Computed values

The (101̄2) facet of CaZn₂Sb₂ [P3̄m1, #164] was studied in r2SCAN+rVV10, where its γ_surf equals 0.62 J/m².